The reaction O-H* + O-Al(acac)2* → (O)2Al(acac)* + Hacac (later ligand exchange; following O-H* + Al(acac)3 → O-Al(acac)2* + Hacac; the grafted Al is bonded to one O of the surface) on non-crystalline SiO<sub>2</sub> bearing 4.1 surface OH groups per nm² (periodic cell with a 1.45 nm² cross section) was studied in r2SCAN+rVV10 (remark: one patch of a glass that a learned potential made; so low a frequency is only rough), where its lower limit of the transition-state imaginary vibrational frequency equals 79 cm⁻¹.